tetragonal LaCu₂P₂ (I4/mmm, no. 139) was studied in PET-OMat-S (machine-learned potential), where its softest optical mode frequency at q = 0 (negative if unstable) equals 95.50 1/cm.
Within HSE06, trigonal Sc₃N₂ (P3̄m1, no. 164) (+1.5% biaxial strain in the (0001) plane, other dimensions held) is found to have a softest optical mode frequency at q = 0 (negative if unstable) of 149.7 1/cm.
Within PET-OMat-S+D3(BJ) (machine-learned potential), Sn7GeAs8Se8 (P2) (at 2 GPa) is found to have a softest optical mode frequency at q = 0 (negative if unstable) of 22.55 1/cm.
Within MACE-MPA-0 (machine-learned potential), tetragonal LiAgB₂Se₄ (I4̄, no. 82) (on the lattice of LiAgB2S4) is found to have a softest optical mode frequency at q = 0 (negative if unstable) of 51.29 1/cm.
Within PET-OMAD-S (machine-learned potential), orthorhombic In₂Ga₂N₃As (Pmm2, no. 25) is found to have a softest optical mode frequency at q = 0 (negative if unstable) of 60.91 1/cm.
Within PBEsol, tetragonal Mn₂AlPb (I4mm, no. 107) (remark: doubtful: differences from other cells or methods may come from unequal k-meshes, smearings or other settings) is found to have a softest optical mode frequency at q = 0 (negative if unstable) of 61.07 1/cm.
Within r2SCAN, monoclinic silver zinc tin sulfide (Pc, no. 7) (-0.75% biaxial strain in the (001) plane) is found to have a softest optical mode frequency at q = 0 (negative if unstable) of 32.19 1/cm.
hexagonal ordered Ba₀.₅Ca₀.₅As (P6̄m2, no. 187) (-1% uniaxial strain along [1-100]) was studied in r2SCAN, where its softest optical mode frequency at q = 0 (negative if unstable) equals 99.63 1/cm.
trigonal Na₂TeI₆ (P3̄1m, no. 162) was studied in LDA, where its softest optical mode frequency at q = 0 (negative if unstable) equals 13.59 1/cm.
Within PBEsol, tetragonal Sc₃Pd₂Pt (P4/mmm, no. 123) is found to have a softest optical mode frequency at q = 0 (negative if unstable) of 66.90 1/cm.
Within SevenNet-l3i5 (machine-learned potential), trigonal RhPt₂Ge₂ (P3̄m1, no. 164) is found to have a softest optical mode frequency at q = 0 (negative if unstable) of 38.42 1/cm.
hexagonal BaPdO₃ (P6₃mc, no. 186) was studied in MACE-MPA-0 (machine-learned potential), where its softest optical mode frequency at q = 0 (negative if unstable) equals 72.18 1/cm.